- Mo3Cr [Fm-3m, cubic]: r2SCAN interband ε2 (0.5 eV) 73, interband ε2 (0.75 eV) 60, interband ε2 (1 eV) 41, interband ε2 (1.25 eV) 65, interband ε2 (1.5 eV) 40, interband ε2 (2 eV) 32
- ζ-CoZn13: r2SCAN unscreened plasma energy of free electrons 5.09 eV, least unscreened plasma energy over polarisations 4.94 eV, lowest plasmon 12.84 eV, plasmonic quality −ε1/ε2 at 633 nm 0.06, sunlight absorbed by an opaque piece 32 %, daylight through a 10 nm film 9 %
- Y2HfCo [Pnma, orthorhombic]: r2SCAN calculated band gap 0.00 eV
- MnTi2NbO8 [Cmmm, orthorhombic]: r2SCAN+U mean Bader charge (Mn) 1.90 e, mean Bader charge (Ti) 2.40 e, mean Bader charge (Nb) 2.91 e, mean Bader charge (O) -1.20 e
- Cs3HgBr6 [Cmc2_1, orthorhombic]: r2SCAN+rVV10 nearest neighbours (Hg–Br) 2.57 Å, nearest neighbours (Br–Br) 2.89 Å, nearest neighbours (Cs–Hg) 3.49 Å, nearest neighbours (Cs–Br) 3.61 Å
- Li14Mn2S9 [P-3, trigonal]: r2SCAN magnetic moment 0.00 μB per atom
- CuBr2·4H2O [P2_1/c, monoclinic]: r2SCAN+U+rVV10 volume 11.1 Å³ per atom
- SnBiSb2 [R-3m, rhombohedral]: r2SCAN+rVV10 nearest neighbours (Sn–Sb) 3.06 Å, nearest neighbours (Bi–Sb) 3.15 Å
- Sr-åkermanite (Sr2MgSi2O7) [P-421m]: r2SCAN quadrupole coupling size (Mg) 6.64 MHz, highest NQR line (Mg) 1.99 MHz, field gradient Vzz (Si) 3.65 ×10²¹ V/m², field gradient's asymmetry (Si) 0.69
- ordered Ba0.5Ca2.5As2 [C2/m, monoclinic]: r2SCAN+rVV10 elastic constant (C11) 30.7 GPa, elastic constant (C12) 38.7 GPa, elastic constant (C13) 12.4 GPa, elastic constant (C22) 82.6 GPa, elastic constant (C23) 26.4 GPa, elastic constant (C33) 103 GPa
- RbSrZnF6 [Imma]: r2SCAN magnetic moment 0.00 μB per atom
- manganous sulfate (MnSO4) [Pnma, orthorhombic]: r2SCAN+U field gradient Vzz (Mn) 5.50 ×10²¹ V/m², field gradient's asymmetry (Mn) 0.87, quadrupole coupling size (Mn) 43.9 MHz, highest NQR line (Mn) 11.9 MHz, field gradient Vzz (S) 0.92 ×10²¹ V/m², field gradient's asymmetry (S) 0.29
- Sr11InSb9 [Iba2, orthorhombic]: r2SCAN+rVV10 energy above hull 0.0 meV/atom, cohesive energy 3.57 eV/atom, density 5.04 g/cm³, formation energy with spin-orbit coupling -1.229 eV/atom; vs observed: density = 5.086 g/cm³ (orthorhombic, 120 K, X-ray density)
- Y3Mg3PdCuAg [P-6]: r2SCAN electrons per atom (filled shells, Ag 4d) 9.8, band centre from the Fermi level (filled shells, Ag 4d) -5.38 eV
- La2O [P4/mmm, tetragonal]: r2SCAN states at the Fermi level 0.99 per eV per atom
- FeCuGe [P4/nmm]: r2SCAN site moments (Fe) 2.55 μB, site moments (Ge) -0.08 μB